DFT results

1. α-cristobalite SiO<sub>2</sub>(101) surface with 4.9 single silanol groups per nm², band of the Si-H stretch of SiH2 bonded to two O (2 modes per cell) at the reacting site after the step O-SiH3* + H2O → O-SiH2(OH)* + H2 (earlier: SiH3(NiPr2) binds at O-H and loses NiPr2 as HNiPr2), 1.6 nm² cell: r2SCAN+rVV10 (remark: such values missed their lab check in r2SCAN+rVV10; the product may have lower forms) harmonic wavenumber of the band's lowest mode 2241 cm-1, harmonic wavenumber of the band's highest mode 2276 cm-1
2. organosilicate glass (SiCOH) with one methyl group to three Si (modelled as Si30C10O55H30), one H2O molecule, at one cell's lowest site, centred 2.31 Å from the nearest atom of the undisturbed glass, closest contact H to O 1.99 Å: r2SCAN+rVV10 (remark: not checked against measurements; the glass is a bond-switching model) solution energy (from the free gas, negative if bound) -0.47 eV, zero-point correction to the solution energy 0.08 eV
3. unsupported (111) nanosheet comprising 5 cationic layers of orthorhombic Pca21-HfO<sub>2</sub>, polar axis c, with 4 × (O replaced by NH) on each face per 45 Å² cell: r2SCAN+rVV10 (remark: not checked against measurements; includes the effect of the field from its faces' net charge) excess stress per face along the cell's 7.11 Å edge (positive if tensile) 1.48 N/m, excess stress per face perpendicular to the cell's 7.11 Å edge (positive if tensile) 2.47 N/m, magnitude of the shear excess stress per face along the cell's 7.11 Å edge 0.40 N/m
4. IrF5 adsorbed on Ir(111): optB88-vdW//rev-vdW-DF2 (remark: the same calculation in rev-vdW-DF2 missed its lab check) adsorption energy (negative if bound) -3.72 eV, formation energy (against Ir(s), HF(g) and H2(g)) 2.23 eV
5. one Na atom on defect-free freestanding single-layer 1H-MoS<sub>2</sub>, where it lands, in a periodic sheet of 81 atoms: r2SCAN+rVV10 (remark: the spin state depends on the k-mesh) highest filled level relative to the vacuum (on the atom's side) -3.65 eV, lowest empty level relative to the vacuum (on the atom's side) -3.57 eV
6. Al(CH<sub>3</sub>)F<sub>2</sub>(a) → AlF<sub>2</sub>(a) + CH<sub>3</sub>(a) at the Al-terminated Al<sub>3</sub>Ta(110) surface: harmonic transition-state theory on RPBE//rev-vdW-DF2 log10 of the forward rate constant in s⁻¹ (200 °C) 2.2, log10 of the forward rate constant in s⁻¹ (300 °C) 4.0, log10 of the forward rate constant in s⁻¹ (400 °C) 5.3, log10 of the backward rate constant in s⁻¹ (300 °C, per site at unit coverages) 9.7, log10 of the reaction probability per collision from the gas (300 °C) -1.4
7. the reaction SiF2I2* → SiFI2* + F* on Si-terminated tetragonal WSi2(112): rev-vdW-DF2 (remark: not checked against measurements; the surface itself rearranges) reaction energy (each species adsorbed separately) -1.44 eV
8. Mo/o-Hf<sub>0.5</sub>Zr<sub>0.5</sub>O<sub>2</sub>/Mo stack in short circuit ((001)-oriented Pca2_1 film, (110)-oriented metal), 8 cation planes thick, ordered alloy, bcc Mo strained to fit the film, abrupt single-domain model, polarization counted from cubic fluorite, with 1/6 O added for each outermost cation at its top interface, polarized away from the top interface: PBEsol with a finer k-mesh on r2SCAN+rVV10 geometries (remark: the same calculation in HSE06 missed its lab check) electron barrier (interface that the polarization points away from) 1.23 eV, electron barrier (interface that the polarization points toward) 1.31 eV, hole barrier (interface that the polarization points away from) 2.80 eV, hole barrier (interface that the polarization points toward) 2.73 eV
9. gaseous MoO2I⁺, singlet, cation of: iododioxomolybdenum: ωB97X-D3(BJ) harmonic wavenumber (mode 1 of 6 in ascending order) 183 cm-1, harmonic wavenumber (mode 2 of 6 in ascending order) 188 cm-1, harmonic wavenumber (mode 3 of 6 in ascending order) 296 cm-1, harmonic wavenumber (mode 4 of 6 in ascending order) 408 cm-1, harmonic wavenumber (mode 5 of 6 in ascending order) 1087 cm-1, harmonic wavenumber (mode 6 of 6 in ascending order) 1139 cm-1
10. β-Si<sub>3</sub>N<sub>4</sub>(0001) terminated with 6.0 NH<sub>2</sub> and 6.0 NH per nm², at an adsorbed HCl coverage of 2.7 per nm², removal of one surface atom as NH3(g), 1.50 nm² cell: RPBE//r2SCAN+rVV10 (remark: not checked against measurements; an upper bound) removal energy (at the easiest site found, with any ligands taken from the surface) 0.65 eV
11. dissociative (e,2e) reaction of gas-phase TaO<sub>2</sub>F leading to neutral TaO<sub>2</sub> and the F⁺ ion: ωB97M-V//ωB97X-D3(BJ) (remark: not checked against measurements) thermochemical threshold energy at 0 K 23.48 eV
12. Cu<sub>2</sub>O(100) with bridging OH at an areal density of 5.6/nm², standing in for copper's native oxide, reaction [C2H5O]* + Hf(NMe2)4 → NMe2* + [C2H5O]Hf(NMe2)3 (Hf(NMe2)4 = tetrakis(dimethylamido)hafnium) at a full inhibitor layer of ethanol (bound by EtOH + OH* → C2H5O* + H2O; 5.6 per nm²), 1.43 nm² cell: optB88-vdW//r2SCAN+rVV10 (remark: not checked against measurements) reaction energy (from the separated reactants to the separated products) 0.47 eV
13. bare TiN(100), ordered monolayer of the phosphonic acid C2H7O3P (R-PO(OH)2 → RPO3H* + ½ H2, R = ethyl), 3.74 molecules per nm², 1 per cell: rev-vdW-DF2 mean number of bonds to the surface 2 per molecule, mean bond length from the molecule's O to the surface's Ti 2.08 Å
14. the reaction cyclo[C(CH2CH3)CCHCHCH]* → cyclo[C(CHCH3)CCHCHCH]* + H* on Ru(10-15): rev-vdW-DF2 (remark: not checked against measurements) reaction energy (each species adsorbed separately) -0.33 eV
15. C49 hafnium disilicide: optB88-vdW//rev-vdW-DF2 (remark: not checked against measurements) harmonic free energy of formation at 200 °C -0.465 eV/atom, harmonic free energy of formation at 300 °C -0.463 eV/atom, harmonic free energy of formation at 400 °C -0.462 eV/atom
16. 180° polarization domain wall on the (110) plane of orthorhombic Hf<sub>0.75</sub>Zr<sub>0.25</sub>O<sub>2</sub> (space group No. 29, Pca2_1), a twin that exchanges a and b, by the operation (b,a,-c), cations ordered with one Zr in each 12-atom cell: r2SCAN+rVV10 (remark: not checked against measurements) wall energy 545.8 mJ/m², barrier for the whole wall to move one step (with oxygen staying in its cation tetrahedron) 86.3 mJ/m², field that removes the barrier for the whole wall to move at 0 K (with oxygen staying in its cation tetrahedron) 7.6 MV/cm, change in polarization across the wall (with oxygen staying in its cation tetrahedron) 108.0 μC/cm², expansion across the wall 5 pm
17. underdense amorphous InGaZnO<sub>4</sub> of density 5.53 g/cm³, Ga atom (bonded to 5 O; 3.40 Å from the defect) at an O vacancy holding one H (charge -1; as H on metal; the missing O was bonded to 1 Ga and 2 Zn; nearest metals Zn at 1.8 Å, Zn at 2.5 Å, Ga at 2.7 Å, Zn at 3.4 Å and Ga at 3.8 Å): LAK on r2SCAN geometries (remark: such values missed their lab check; a learned potential made the glass; metals trap two of the electrons, and in HSE06 such forms are almost never as stable as charge +1) quadrupole coupling C_Q of ⁷¹Ga -14.9 MHz
18. a-WO<sub>3</sub> with 4.1 OH/nm² (W native oxide model), Mo(CO)6 adsorbed, 1.46 nm² cell: transition-state theory on HSE06-D3(BJ)//r2SCAN+rVV10 (remark: not checked against measurements; one patch of a glass that a learned potential made) Arrhenius activation energy of molecular desorption (250 °C) 0.68 eV, log10 of the rate constant of molecular desorption in s⁻¹ (150 °C) 8.6, log10 of the rate constant of molecular desorption in s⁻¹ (250 °C) 10.2, log10 of the rate constant of molecular desorption in s⁻¹ (350 °C) 11.2, log10 of the rate constant of molecular desorption in s⁻¹ (450 °C) 11.9
19. gas-phase reaction AlH(NMe2)2 → AlH(NMe2) + NMe2: PBE0-D3(BJ) (remark: not checked against measurements) bond dissociation enthalpy at 298 K 360.0 kJ/mol, reaction entropy at 298 K and 1 bar 189 J/(mol K)
20. initially clean wurtzite ZnO (10-10) with 1.5 O per nm² replaced by Cl at 2 Cl per O, 1.34 nm² cell: r2SCAN+rVV10 (remark: from a provisional projection) mean Cl-Zn ICOHP (added Cl bonded to 2 Zn) -1.74 eV, mean Cl-Zn bond order ICOBI (added Cl bonded to 2 Zn) 0.28
21. reaction Rh(acac)(cod)* → Rh(cyclo[CH2CH2CHCHCH2CHCHCH])(acac)* + H* on Rh(111) precovered with 5.7 NH per nm², 1.57 nm² cell, acac: acetylacetonate, cod: 1,5-cyclooctadiene: harmonic transition-state theory on RPBE//rev-vdW-DF2 (remark: may be too fast, as any rise to the separated fragments isn't counted; the reactant is unbound in this method, so this means little) log10 of the forward rate constant in s⁻¹ (200 °C) -26.6, log10 of the forward rate constant in s⁻¹ (300 °C) -20.1, log10 of the forward rate constant in s⁻¹ (400 °C) -15.5
22. non-crystalline SiO<sub>2</sub> with 1 mol of OH per 6 mol of Si (simulation cell Si<sub>36</sub>O<sub>75</sub>H<sub>6</sub>), reaction Si-OH + NH3 → Si-NH2 + H2O of one molecule with one Si-OH bond, at one 1.61 Å bond picked as typical, with the attacked Si bonded to 4 O, and the leaving O to 1 H and 1 Si at an angle of 123° to the bond, with the molecule beside it, before it reacts: r2SCAN+rVV10 (remark: the glass is a bond-switching model) distance from the attacked Si to the leaving O 1.61 Å, distance from the attacked Si to the molecule's N 4.95 Å, distance from the molecule's N to the transferred H 1.02 Å, distance from the leaving O to the transferred H 3.35 Å
23. Ti3AlN in Pm-3m, r2SCAN structure: PBEsol (remark: the lattice has imaginary phonons at 295 K in one or more functionals) ballistic conductance per area (across the (001) plane) 0.348 ×10¹⁵ S/m², ballistic conductance per area (across the (110) plane) 0.341 ×10¹⁵ S/m², ballistic conductance per area (across the (111) plane) 0.345 ×10¹⁵ S/m²
24. TiB2 in P6/mmm, Si on Ti's site, rich limits set by the pure elements or spontaneous vacancies, ignoring other compounds: PBEsol on r2SCAN geometries (remark: not checked against measurements; may not be converged with the cell's size) solution energy (Ti-rich, Si from bulk Si) 5.86 eV, solution energy (B-rich, Si from bulk Si) 2.47 eV
25. isolated system of one neutral helium atom and one neutral magnesium atom, lowest electronic state found, head-on collision, by centre-of-mass energy: scalar-relativistic Hartree-Fock (remark: not checked against measurements) distance of closest approach (at 1000 eV) 0.1528 Å, distance of closest approach (at 3000 eV) 0.0742 Å
26. the reaction ScBr2* → ScBr* + Br* on Al/Sc-terminated Al3Sc(111): harmonic transition-state theory on optB88-vdW//rev-vdW-DF2 (remark: the same calculation in rev-vdW-DF2 missed its lab check on barriers) log10 of the forward rate constant in s⁻¹ (200 °C) 2.6, log10 of the forward rate constant in s⁻¹ (300 °C) 4.3, log10 of the forward rate constant in s⁻¹ (400 °C) 5.5, log10 of the backward rate constant in s⁻¹ (300 °C, per site at unit coverages) 11.8
27. H/Si(100)-(2×1) at one H per dimer atom, (1,3-cyclohexadiene)(p-cymene)ruthenium adsorbed, 1.18 nm² cell, gas at 10 Pa: transition-state theory on r2SCAN+rVV10 (remark: not checked against measurements; crowded by its periodic images) log10 of the equilibrium fractional coverage by the intact molecule, ignoring reactions (250 °C) -7.9
28. reaction AlH2(iPr-amd)* → AlH(iPr-amd)* + H* on Co(0001), iPr-amd: N,N'-diisopropylacetamidinate: harmonic transition-state theory on rev-vdW-DF2 (remark: this method missed its lab check on barriers) log10 of the forward rate constant in s⁻¹ (200 °C) 11.9, log10 of the forward rate constant in s⁻¹ (300 °C) 12.0, log10 of the forward rate constant in s⁻¹ (400 °C) 12.0, log10 of the reaction probability per collision from the gas (300 °C) 0.0
29. rhombohedral molybdenum disulfide, point defect Zn<sub>Mo</sub>: DD-RSH-CAM distance from the Zn atom to its nearest neighbour, S (charge -3) 2.46 Å, displacement of the Zn atom from the lattice site (charge -3) 0.02 Å
30. a-In–Ga–Zn–O with cation ratio In:Ga:Zn = 5:1:3, Zn atom (bonded to 4 O at 1.92 to 2.04 Å), defect-free, quenched sample 2: HSE06 on r2SCAN geometries (remark: such values missed their lab check; a learned potential made the glass) quadrupole coupling C_Q of ⁶⁷Zn -17.6 MHz
31. Hf<sub>0.5</sub>Zr<sub>0.5</sub>O<sub>2</sub> (polar orthorhombic, Pca2_1) co-doped with Ga on 6.25% and Sc on 6.25% of cation sites, with charge-compensating vacancies on 3.12% of the O sublattice, stress-free, one quasi-random Hf14Zr14Ga2Sc2O62 cell, uniform polarization reversal through the tetragonal structure: r2SCAN+rVV10 (remark: a more distorted form of the stress-free polar phase is lower; includes an atom's hop to another site) volume per cation site (at the transition state) 33.50 Å³, calculated band gap (at the transition state) 4.16 eV
32. isolated system of one neutral hafnium atom and one neutral gold atom, lowest electronic state found, head-on collision, by centre-of-mass energy: scalar-relativistic PBE0 (remark: not checked against measurements; lacks spin-orbit coupling, which matters here) distance of closest approach (at 1 eV) 1.958 Å, distance of closest approach (at 3 eV) 1.875 Å, distance of closest approach (at 10 eV) 1.705 Å, distance of closest approach (at 30 eV) 1.491 Å, distance of closest approach (at 100 eV) 1.230 Å